Simulation summary

Task: estimate the rev-vdW-DF2 result for Hf(MeCp)N adsorbed on Hf/N-terminated HfN(100).
Answer: Hf-N bond length within the adsorbate 1.93 Å